Simulation summary

* Si<sub>2</sub>As<sub>2</sub>O in #36: HSE06 hybrid DFT volume 20.4 Å³ per atom
* AgRhGeS<sub>4</sub> in #74, neutral S-on-Ge antisite (S<sub>Ge</sub>), 28-atom host supercell, chemical potentials taken from the elemental phases: DFT (PBEsol) defect formation energy 2.46 eV
* gallium(III) telluride (Ga<sub>2</sub>Te<sub>3</sub>) in #8, neutral Te vacancy defect (Vac<sub>Te</sub>) (2-fold site), 35 atoms per supercell: DFT (PBEsol) mean outward shift of the defect site's first shell of neighbours -0.529 Å, largest shift of a host atom 0.689 Å
* BaAlGe in #194: DFT (PBEsol) density of states within about 0.4 eV of the Fermi level 0.519 states/eV per atom
* Sr7H12Cl2 in P-6, Na substituting for Sr (3-fold site), 1 in 14: DFT-LDA (remark: doubtful: it includes the strain energy of another functional's geometry) substitution energy 3.63 eV
* MgPd5Al4 in P4/mmm: r2SCAN+D3(BJ) energy of formation -0.90 eV per atom
* BaSrAl<sub>4</sub>S<sub>8</sub> in #21: PET-MAD-S 1.6 (machine-learned potential) shear modulus (Hill average) 22.67 GPa, Young's modulus (Hill average) 56.78 GPa, highest zone-centre vibration of the computed cell 526.7 cm⁻¹, energy of mixing from BaAl2S4 and SrAl2S4 in the Cccm structure 1.863 meV/atom, Poisson's ratio (Hill average) 0.253, longitudinal speed of sound in a polycrystal 4.927 km/s
* In<sub>2</sub>GaN<sub>3</sub> in #146, Ge substituting for Ga (Ge<sub>Ga</sub>) (site 2 of 2), site fraction 1/8: DFT (PBEsol) computed gap between filled and empty levels 0.000 eV